{"formula": "Hf3MoTi2N6", "sg": "C2/m", "xc": "optB88-vdW", "average volume per atom [Å³ per atom]": 10.7}
{"formula": "AlGaInSb3", "sg": "P3m1, No. 156", "case": "+0.75% [1-100] uniaxial strain", "xc": "r²SCAN", "E_strained − E_unstrained [meV/atom]": 0.414, "tension-positive uniaxial stress [GPa]": 0.567}
{"formula": "MnFe2Ni9", "sg": "P-3m1", "case": "+1.5% biaxial strain in the (0001) plane", "xc": "MEAM (force field)", "average volume per atom [Å³ per atom]": 11.5}
{"formula": "α-H2LiN", "case": "-4.5% biaxial strain parallel to (110), zero out-of-plane strain", "xc": "HSE06@PBE", "calculated minimum direct energy gap [eV]": 5.379}